Computed values

1. Si dangling bond (three C back bonds) near the interface of SiO2 with the polar faces of 4H-SiC, 0.8 Å into the 4H-SiC from interface 1, the Si face, (0001), of 4H-SiC against SiO2, total charge 0, reaction: Si-Cl + H2O → Si-OH + HCl: r2SCAN meta-GGA (remark: one path at one site in one model; an end point may not be fully relaxed; the path dips below its end; not checked against measurements) energy of the final state with respect to the neutral passivated site alone and a free H2O molecule -0.32 eV